orthorhombic TiCo5 (Cmmm) by BEEF-vdW (remark: doubtful: it includes the strain energy of another functional's geometry) -> ΔH_f -0.1 eV atom⁻¹
tetragonal LaRuSn3 (I4mm), (100) surface plane, 4.7 Å thick by r2SCAN+SOC -> work function Φ 4.0 eV
trigonal SrYAu2Zn2 (P-3m1), (11-20) surface plane, 9.1 Å thick by HSEsol (remark: doubtful) -> DOS within ~0.2 eV of E_F 0.608 states/eV per atom
monoclinic La2PdIn2 (C2/m), (010) surface plane, 6.0 Å thick by TASK -> DOS within ~0.2 eV of E_F 0.545 states/eV per atom